Calculated properties

crystal, space group, experiment, method, result
CaLaSn, P4/nmm, -, DFT (r2SCAN), absolute value of eQV_zz/h at the lanthanum nucleus 10.1 MHz; highest-frequency La NQR line 2.16 MHz; electric field gradient (EFG) Vzz at tin nuclei 2.29 ×10²¹ V/m²; Sn-site field-gradient asymmetry parameter 0.00
bcc Li, -, "bulk modulus 12.1 GPa (bcc, single crystal, from stiffness constants)", DFT (r2SCAN), bulk modulus K 13 GPa